First-principles data

AlZn5Ag6 in Cmmm | r2SCAN | elastic constant (C44) 67.2 GPa | elastic constant (C55) 67.6 GPa | elastic constant (C66) 9.5 GPa